Simulation summary

We ran r²SCAN-D4//ωB97X-D3(BJ) on the Ir + F dissociation channel of the isolated IrF molecule (remark: not checked against measurements; includes a large, rough spin-orbit shift) and found that its bond strength (BDE, 0 K) is 4.32 eV.